{"compound": "Bi2CuF8", "space_group": "C2/m", "method": "MS-B86bl", "largest local spin magnetic moment μ_spin [μB]": 0.779}